Compound  Case  Functional  Remark  Thermochemical onset at 0 K [eV]
the gas-phase dissociative electron attachment e⁻ + MoHCl4 → MoCl4 + H⁻  -  r2SCAN-D4//ωB97X-D3(BJ)  not checked against measurements  0.69
gas-phase dissociative electron attachment e⁻ + Sn(OH)(Me-amd) → Sn(OH)⁻ + Me-amd  Me-amd: N,N'-dimethylacetamidinato  ωB97M-V//ωB97X-D3(BJ)  not checked against measurements  2.69
Ge(SH)(g) + e⁻ → Ge(g) + SH⁻(g)  -  CCSD(T)//ωB97X-D3(BJ)  not checked against measurements; an atom's spin-orbit lowering may be too small  1.02
the gas-phase dissociative electron attachment e⁻ + SeI2 → SeI⁻ + I  -  ωB97M-V//ωB97X-D3(BJ)  not checked against measurements  -1.04
gas-phase dissociative ionization e⁻ + CrO2HEt → CrO2Et + H⁺ + 2 e⁻  -  CCSD(T)//ωB97X-D3(BJ)  not checked against measurements; some of this molecule's thresholds have a large triples correction  16.04
gas-phase dissociative electron attachment e⁻ + MoCl4(NCMe)2 → MoCl3(NCMe)2 + Cl⁻  NCMe: acetonitrile  B2GP-PLYP-D3(BJ)//ωB97X-D3(BJ)  not checked against measurements  -0.55
electron-attachment-induced fragmentation of vapor-phase MoH2F into MoH2⁻ and neutral F  -  PBE0-D3(BJ)//ωB97X-D3(BJ)  not checked against measurements  4.07
electron-attachment-induced fragmentation of vapor-phase RuOCl2 into RuOCl⁻ and neutral Cl  -  PBE0-D3(BJ)//ωB97X-D3(BJ)  not checked against measurements; a ground state's spin is unsure  1.02
gas-phase dissociative electron attachment e⁻ + AlMe2(NiPr2) → AlMe(NiPr2) + CH3⁻  -  r2SCAN-D4//ωB97X-D3(BJ)  not checked against measurements  3.38
gas-phase DEA channel CoH(CO)2 + e⁻ → CoH(CO)⁻ + CO  -  CCSD(T)//ωB97X-D3(BJ)  not checked against measurements  -0.37
polar dissociation of an isolated TaOBr2 molecule to TaBr2⁺ and O⁻ by electron impact  -  CCSD(T)//ωB97X-D3(BJ)  not checked against measurements  14.42
the gas-phase dissociative electron attachment e⁻ + SnHMe3 → SnHMe2⁻ + CH3  -  B2GP-PLYP-D3(BJ)//ωB97X-D3(BJ)  not checked against measurements  1.31
the gas-phase dissociative electron attachment e⁻ + SiMe3(NCO) → SiMe2(NCO)⁻ + CH3  -  r2SCAN-D4//ωB97X-D3(BJ)  not checked against measurements  2.34
gas-phase dissociative electron attachment e⁻ + SeMe(vinyl) → Se(vinyl) + CH3⁻  -  B2GP-PLYP-D3(BJ)//ωB97X-D3(BJ)  not checked against measurements  2.60
gas-phase dissociative electron attachment e⁻ + ZnEt(tBu) → ZnEt⁻ + tBu  -  r2SCAN-D4//ωB97X-D3(BJ)  not checked against measurements  1.53
gas-phase dissociative electron attachment e⁻ + SiMe2(SH) → SiMe(SH)⁻ + CH3  -  ωB97M-V//ωB97X-D3(BJ)  not checked against measurements  1.66
gas-phase ion-pair formation e⁻ + RuMeCl3 → RuCl3⁻ + CH3⁺ + e⁻  -  PBE0-D3(BJ)//ωB97X-D3(BJ)  not checked against measurements; a ground state's spin is unsure  8.39
gas-phase ion-pair formation e⁻ + GeH2Ph → GeH2⁻ + Ph⁺ + e⁻  -  B2GP-PLYP-D3(BJ)//ωB97X-D3(BJ)  not checked against measurements  9.88
the gas-phase dissociative electron attachment e⁻ + HfEtCl2 → HfCl2⁻ + C2H5  -  PBE0-D3(BJ)//ωB97X-D3(BJ)  not checked against measurements  1.66
dissociative attachment process e + Re(O)H → H⁻ + ReO in the gas phase  -  r2SCAN-D4//ωB97X-D3(BJ)  not checked against measurements; a ground state's spin is unsure; lacks the spin-orbit correction  2.56
gas-phase dissociative electron attachment e⁻ + MoCp2(OMe) → MoCp2⁻ + OCH3  -  PBE0-D3(BJ)//ωB97X-D3(BJ)  not checked against measurements  2.04
gas-phase dissociative ionization e⁻ + Sn(OMe)2 → Sn(OMe)⁺ + OCH3 + 2 e⁻  -  PBE0-D3(BJ)//ωB97X-D3(BJ)  not checked against measurements  9.79
gas-phase dissociative electron attachment e⁻ + HfCl2(NMe2)2 → HfCl(NMe2)2⁻ + Cl  -  B2GP-PLYP-D3(BJ)//ωB97X-D3(BJ)  not checked against measurements  5.05
gas-phase dissociative electron attachment e⁻ + Ge(NMe2) → Ge + NMe2⁻  -  ωB97M-V//ωB97X-D3(BJ)  not checked against measurements; an atom's spin-orbit lowering may be too small  2.67